Simulation summary

| Compound | Case | Method | Remark | Result |
|---|---|---|---|---|
| amorphous SiO2 film surface with an areal OH density of 4.1/nm² | reaction SiMe2(nBu)(NMe2) → SiC8H21N(H)* (in which the surface's O-H bond parts, with what it took from the surface in brackets; SiMe2(nBu)(NMe2) = butyl(dimethylamino)dimethylsilane), surface cell area 1.45 nm² | optB88-vdW//r2SCAN+rVV10 | r2SCAN+rVV10 missed its lab check on barriers; one patch of a glass that a learned potential made; the saddle may be that of another motion; the slab has a lower form | activation barrier (from the adsorbed state) 0.37 eV; transition-state energy (relative to the separated reactants) -1.11 eV |
| Si(111), with one F on each top Si atom | etch step (*Si)3SiF + H2O(g) → (*Si)3Si(OH) + HF(g) (H2O replacing F), 1.15 nm² cell | HSE06-D3(BJ)//r2SCAN+rVV10 | r2SCAN+rVV10 missed its lab check on barriers | activation barrier (from the adsorbed state) 0.94 eV; transition-state energy (relative to the separated reactants) 0.76 eV; reverse barrier (from the adsorbed products) 0.71 eV; overall barrier (largest rise from any state to a later one, desorption included) 0.94 eV |
| otherwise bare Si(001)-(2×1) | reaction I* + H* → HI(g) (recombinative desorption) at the two atoms of one dimer (Ge-I and Ge-H), 2.36 nm² supercell | RPBE//r2SCAN+rVV10 | r2SCAN+rVV10 missed its lab check on barriers | activation barrier 1.47 eV; reverse barrier (from the adsorbed products) 0.02 eV; overall barrier (largest rise from any state to a later one, desorption included) 1.55 eV |
| amorphous Si3N4 with surface densities of 4.3 NH2 and 4.3 NH per nm² | reaction N-H* + SiMe3(NEt2) → N-SiMe3* + HNEt2 (SiMe3(NEt2) = (diethylamino)trimethylsilane), surface cell area 1.16 nm² | ωB97M-V//r2SCAN+rVV10 | r2SCAN+rVV10 missed its lab check on barriers; its edge-sharing tetrahedra may be unusually reactive; one patch of a glass that a learned potential made; the slab has a lower form | activation barrier (from the adsorbed state) 1.54 eV; transition-state energy (relative to the separated reactants) 0.63 eV |